[DFT (PBEsol)] Al5P3As2 (C2): volume = 21.4 Å³/atom